DFT results

Q: What does AM05 give for Cu$_6$Sn in R-3m, rhombohedral?
A: The density of states within about 0.2 eV of the Fermi level is 0.295 states/eV per atom.

Q: What does PET-OMat-S (machine-learned potential) give for Sn$_4$CGe$_3$ in P3m1, trigonal (strained +3.6% in shear between [0001] and [1-100])?
A: The energy relative to the unstrained cell is 2.472 meV/atom and the shear stress is 0.822 GPa.

Q: What does MACE-MPA-0 (machine-learned potential) give for CoPt$_{12}$Pd$_3$ in P4/mmm, tetragonal?
A: The shear modulus (Hill average) is 65.34 GPa, the Young's modulus (Hill average) is 179.3 GPa, the elastic constant C11 is 289.9 GPa, the elastic constant C12 is 208.4 GPa, the elastic constant C13 is 205.3 GPa and the elastic constant C33 is 290.7 GPa.

Q: What does PBEsol give for PtNi$_3$ in I4/mmm, tetragonal?
A: The elastic constant C13 is 196.5 GPa, the elastic constant C33 is 335.7 GPa, the elastic constant C44 is 139.2 GPa, the largest spin moment on one atom is 0.731 μB, the Poisson's ratio (Hill average) is 0.311 and the longitudinal speed of sound in a polycrystal is 5.353 km/s.

Q: What does r2SCAN give for Li$_2$Sn$_2$Se$_3$ in C2/m, monoclinic?
A: The shear modulus (Hill average) is 17.13 GPa, the Young's modulus (Hill average) is 41.04 GPa, the Poisson's ratio (Hill average) is 0.198, the longitudinal speed of sound in a polycrystal is 3.119 km/s and the transverse speed of sound in a polycrystal is 1.914 km/s.

Q: What does PBEsol+SOC give for Ba$_2$RhPdSn$_4$ in Amm2, orthorhombic (biaxially strained by +3% in the (100) plane) (remark: doubtful: the k-mesh, or the interpolation on it, may be too coarse)?
A: The density of states within about 0.2 eV of the Fermi level is 0.483 states/eV per atom.

Q: What does PBEsol give for TaNb$_3$As$_2$P$_2$ in Cm, monoclinic (biaxially strained by +1.5% in the (001) plane)?
A: The volume is 16.6 Å³ per atom.

Task: estimate the r2SCAN+D3(BJ) result for Te$_2$Se in R3m, rhombohedral (under an applied pressure of 1 GPa).
Answer: theoretical smallest direct gap 0.764 eV

Q: What does LDA+U give for La$_2$Y$_2$Ge$_2$O in I4/mmm, tetragonal?
A: The density of states within about 0.2 eV of the Fermi level is 0.998 states/eV per atom.

Q: What does PET-OMAD-S (machine-learned potential) give for NaScO2 in P63/mmc?
A: The bulk modulus is 104 GPa.

Q: What does HSE03 give for TiVO4 in Pmc21 (-0.75% biaxial strain in the (001) plane)?
A: The net magnetic moment is 0.17 μB per atom.

Task: estimate the r2SCAN result for MgCeRu$_2$P$_2$ in P-3m1, trigonal.
Answer: formation energy -0.83 eV per atom

Task: estimate the HSE06+D3 result for XeF$_4$ in I4/m, tetragonal (under an applied pressure of 4 GPa) (remark: without LO-TO splitting).
Answer: highest zone-center phonon frequency 579 cm⁻¹

Task: estimate the PBEsol result for Mo$_2$VTe$_4$ in P-1, triclinic (constrained to the Ti$_2$VTe$_4$ lattice).
Answer: mean distance to the nearest neighbour 2.692 Å and mean distance from the Mo site to its 6 nearest neighbours 2.789 Å

Q: What does r2SCAN give for Fe$_3$Pd$_3$Mn$_2$ in Pmmm, orthorhombic (remark: not the ground state)?
A: The theoretical band gap is 0.00 eV.

Q: What does MACE-MPA-0 (machine-learned potential) give for NaCl-type YbAs (remark: without LO-TO splitting)?
A: The highest zone-center phonon frequency is 151 cm⁻¹.

Task: estimate the HSE06 result for Mg$_3$Zn$_3$S$_5$Se in P1, triclinic (uniaxial strain ε = -2.4% along [100]).
Answer: theoretical band gap 3.65 eV

Q: What does r2SCAN+rVV10 give for TaW$_5$Re in Fmm2, orthorhombic (remark: doubtful: it includes the strain energy of another functional's geometry)?
A: The formation energy is 0.00 eV per atom.

Q: What does PBEsol give for SrCu$_2$Se$_4$ in I4$_1$/a, tetragonal (+3.6% biaxial (001) strain at constant perpendicular cell length)?
A: The energy relative to the unstrained cell is 15.32 meV/atom and the mean in-plane stress, positive in tension is 2.737 GPa.

Q: What does MACE-MPA-0 (machine-learned potential) give for CuInSi$_2$O$_6$ in R3, rhombohedral?
A: The shear modulus (Hill average) is 68.49 GPa, the Young's modulus (Hill average) is 180.6 GPa, the elastic constant C11 is 358.9 GPa, the elastic constant C12 is 140.4 GPa, the elastic constant C13 is 83.27 GPa and the elastic constant C33 is 220.3 GPa.

Q: What does r2SCAN+rVV10 give for NaIn4I5 in R-3m (+1.2% biaxial strain in the (0001) plane)?
A: The volume is 39.5 Å³ per atom.

Q: What does r2SCAN+rVV10 give for Ga3B4N4P3 in R3m (on the lattice of Al3B4N4P3)?
A: The mean distance to the nearest neighbour is 1.797 Å and the mean distance from the Ga site to its first shell of neighbours is 1.890 Å.

Task: estimate the PET-OMat-S (machine-learned potential) result for Rh$_5$TlAl$_4$ in P4/mmm, tetragonal (remark: without LO-TO splitting).
Answer: highest zone-center phonon frequency 387 cm⁻¹

Q: What does MACE-MPA-0 (machine-learned potential) give for Co$_4$NiPt$_3$ in Cm, monoclinic (remark: without LO-TO splitting)?
A: The highest zone-center phonon frequency is 266 cm⁻¹.

Q: What does r2SCAN+rVV10 give for ZnP$_2$ in R3m, rhombohedral?
A: The formation energy is 0.19 eV per atom.
Experimentally, ZnP2 (tetragonal, P41212) has a formation enthalpy of -101.7 kJ/mol, or -0.3513 eV/atom (298 K).

Task: estimate the r2SCAN+rVV10 result for TaSn$_3$S$_2$Se$_6$ in P2/m, monoclinic.
Answer: density of states within about 0.4 eV of the Fermi level 0.191 states/eV per atom

Task: estimate the PET-MAD-S 1.6 (machine-learned potential) result for W$_3$NbAl$_2$N$_2$ in P3m1, trigonal (remark: without LO-TO splitting).
Answer: highest zone-center phonon frequency 627 cm⁻¹

Q: What does PBEsol+SOC give for HgCoC$_4$N$_4$Se$_4$ in I-4, tetragonal?
A: The net magnetic moment is 0.21 μB per atom.

Q: What does BEEF-vdW give for VCrPt$_6$ in P4/mmm, tetragonal (remark: doubtful: it includes the strain energy of another functional's geometry)?
A: The formation energy is -0.30 eV per atom.

Q: What does WC give for Ba$_4$CaO$_5$ in I4/m, tetragonal (constrained to the Sr$_4$CaO$_5$ lattice)?
A: The theoretical band gap is 1.88 eV.

Q: What does PBEsol give for Au2GeSe3 in Cm (remark: without LO-TO splitting)?
A: The highest zone-center phonon frequency is 240 cm⁻¹.

Task: estimate the PBEsol result for Ni2N in Pbcn.
Answer: formation energy 0.13 eV per atom